Task: estimate the r2SCAN meta-GGA result for Ti3W2O12 (space group Pbcn).
Answer: strongest infrared line 609 cm-1, strongest infrared line's intensity 10097 km/mol, total infrared intensity 45665 km/mol and highest polar longitudinal frequency 1041 cm-1

Q: What does r²SCAN + spin-orbit coupling give for electrons in Na3AlP2 (space group Ibam)?
A: The Seebeck coefficient at 300 K (doping 1e+18 per cm³) is -471 μV/K, the Seebeck coefficient at 300 K (doping 1e+19 per cm³) is -277 μV/K, the Seebeck coefficient at 300 K (doping 1e+20 per cm³) is -117 μV/K and the Seebeck coefficient at 300 K (doping 1e+21 per cm³) is -38 μV/K.